Calculated properties

Ba4Al6O12(O2) (R3m) by r2SCAN meta-GGA → high-frequency dielectric constant ε_∞ (r2SCAN) 2.67
Al2Si2O7 (C2/m) by r2SCAN meta-GGA → high-frequency dielectric constant ε_∞ (r2SCAN) 2.89
ordered Mg0.5Zn0.5O (Pna21) by r2SCAN meta-GGA → high-frequency dielectric constant ε_∞ (r2SCAN) 3.37
BaAu2O4 (I41/a) by r2SCAN meta-GGA → high-frequency dielectric constant ε_∞ (r2SCAN) 5.85
(COS)(PF5)7 (P3m1) by r2SCAN meta-GGA → high-frequency dielectric constant ε_∞ (r2SCAN) 1.84
Cd2As2Te (P2221) by r2SCAN meta-GGA → high-frequency dielectric constant ε_∞ (r2SCAN) 10.08
Ca3BN3 (P4/mmm) by r2SCAN meta-GGA → high-frequency dielectric constant ε_∞ (r2SCAN) 4.89
α-quartz SiO2 by r2SCAN meta-GGA → high-frequency dielectric constant ε_∞ (r2SCAN) 2.38 [measured: electronic permittivity 2.4 (α-quartz)]